Crystal & Space group & Theory & Remark & Highest-frequency Γ mode without LO–TO splitting [1/cm] \\
\hline
trigonal MgGeN2 & P3m1 & GGA-PBEsol & without LO-TO splitting & 832 \\
monoclinic Sc4YN5 & C2/m & PET-OMAD-S (machine-learned potential) & without LO-TO splitting & 623 \\
tetragonal Al2CuNi & P4/mmm & GGA-PBE & without LO-TO splitting & 347 \\
YScInN3 & Imm2 & MACE-MPA-0 (machine-learned potential) & without LO-TO splitting & 508 \\
orthorhombic AlGaTaSc & Pmm2 & MACE-MPA-0 (machine-learned potential) & without LO-TO splitting & 273 \\
orthorhombic NiTiSi2 & Pmmn & GGA-PBEsol & without LO-TO splitting & 439 \\
monoclinic IrTiSi2 & P2_1/m & PET-MAD-S 1.6 (machine-learned potential) & without LO-TO splitting & 446 \\
rhombohedral Al4InSb5 & R3m & PET-OMat-S (machine-learned potential) & without LO-TO splitting & 314 \\
Ni2GeSi & Pmc21 & PET-OMat-S (machine-learned potential) & without LO-TO splitting & 363 \\
monoclinic AlGaInP3 & Cm & PET-MAD-S 1.6 (machine-learned potential) & without LO-TO splitting & 420 \\
tetragonal Cr2Nb2CN & P4mm & SevenNet-0 (machine-learned potential) & without LO-TO splitting & 588 \\
hexagonal WSiC2 & P6_3mc & PET-OMat-S (machine-learned potential) & without LO-TO splitting & 802 \\